Simulation summary

Formula & System & Method & Result \\
\hline
Er-doped polar orthorhombic ZrO₂ (Pca2₁) with Er on 6.25% of cation sites and charge-compensating vacancies on 1.56% of O sites & (111) film at -2% biaxial strain, one quasi-random Zr30Er2O63 cell & r²SCAN+rVV10 & ⟨Z*⟩ of Er 3.95 e; ⟨Z*⟩ of Zr 5.34 e; ⟨Z*⟩ of O -2.67 e \\
polar orthorhombic (Pca21) HfO2 with Er on 6.25% of the cation sites and compensating vacancies on 1.56% of the O sites & (001) film at -2% biaxial strain, one quasi-random Hf30Er2O63 cell & r²SCAN+rVV10 & ⟨Z*⟩ of Er 3.93 e; ⟨Z*⟩ of Hf 5.18 e; ⟨Z*⟩ of O -2.59 e \\